First-principles data

Task: estimate the r²SCAN result for orthorhombic GaKSb4 in Pnma.
Answer: bulk modulus 24 GPa

Task: estimate the r2SCAN+U result for orthorhombic MnGa2O4 (manganese gallium oxide) in Imma.
Answer: shear modulus 81 GPa and Young's modulus 214 GPa

Q: What does r2SCAN+U give for monoclinic CaF5Fe in P2_1/c?
A: The energy of formation is -3.3 eV/atom.

Task: estimate the a fit to the RPA's screening (on r2SCAN's bands) result for chalcopyrite copper gallium ditelluride.
Answer: inverse range of the screening 1.17 Å⁻¹

Task: estimate the HSE06 result for triclinic Bi6O20SrV4 in P-1.
Answer: theoretical least direct gap 4.14 eV

Q: What does r²SCAN give for phi-Al10Mn3?
A: The bulk modulus is 102 GPa.

Task: estimate the r²SCAN result for a (110)-oriented orthorhombic Ba3O4Zn surface in Cmc2_1.
Answer: surface energy 0.5 J/m2

Task: estimate the strained cells' stresses (r2SCAN+rVV10) result for hexagonal antiperovskite Ba3SbN in P63/mmc.
Answer: longitudinal modulus, as AMSET was given it 53 GPa